DFT results

trigonal Be3S4Te2Zn3 in No. 156 was studied in PBEsol, where its elastic constant C13 equals 37.25 GPa, its elastic constant C33 equals 153.4 GPa, its elastic constant C44 equals 33.10 GPa, its ν_VRH equals 0.271, its longitudinal acoustic velocity (polycrystalline average) equals 5.370 km/s and its transverse elastic wave velocity in the polycrystal equals 3.008 km/s. Within r²SCAN, orthorhombic CoMo2P in No. 38 is found to have a density of electronic states g(E) within roughly 0.2 eV on either side of the Fermi level of 0.285 states/eV per atom, a Fermi velocity averaged over the Fermi surface of 2.612 10⁵ m/s, a direction-averaged ωp of 2.009 eV and a mean ρ0 × λ over crystal directions of 47.27 10⁻¹⁶ Ω m². cubic Br4LiNa3 in No. 221 was studied in PET-OMAD-S (machine-learned potential), where its volume equals 25 Å3/atom. cubic PbS4Zn3 in No. 215 was studied in HSE06, where its calculated lowest direct bandgap equals 2.587 eV.